amorphous Ga-Zn-O with Ga:Zn = 1:5, Zn atom (bonded to 4 O; 3.18 Å from the defect) at interstitial H (charge +1; as a hydroxyl; nearest metals Zn at 2.3 Å, Zn at 2.4 Å, Zn at 2.5 Å, Zn at 2.7 Å and Zn at 2.7 Å) by r2SCAN (remark: such values missed their lab check; a learned potential made the glass; includes a lasting rearrangement of the glass) → quadrupole coupling C_Q of ⁶⁷Zn 16.0 MHz, field-gradient asymmetry η 0.40